Simulation summary

| Crystal | Space group | Theory | Remark | Formation energy [eV/atom] |
|---|---|---|---|---|
| hexagonal Sn4C2TeSe | P-6m2 | SevenNet-l3i5 (machine-learned potential) | doubtful: it relaxed to a cell whose proportions differ from the given one's by over 8% | 0.63 |
| tetragonal In2AuMg3 | P4/mmm | MACE-MPA-0 (machine-learned potential) | - | -0.27 |